Within DFT-r2SCAN, LaIrGeN (P4/nmm) is found to have a wavelength (dip in reflectance) of 620 nm and a reflectance (dip in reflectance) of 30 %.
La2Pt4GaGe3 (P-4m2) was studied in DFT-r2SCAN, where its wavelength (dip in reflectance) equals 530 nm and its reflectance (dip in reflectance) equals 41 %.
CaMgPt2Si2 (P-3m1) was studied in DFT-r2SCAN, where its wavelength (dip in reflectance) equals 410 nm and its reflectance (dip in reflectance) equals 36 %.
Sc4GeTe2S (P2/m) was studied in DFT-r2SCAN, where its wavelength (dip in reflectance) equals 430 nm and its reflectance (dip in reflectance) equals 32 %.